Pt6In5B2 in P-62m by DFT (r2SCAN) => volume per atom 17.3 A^3/atom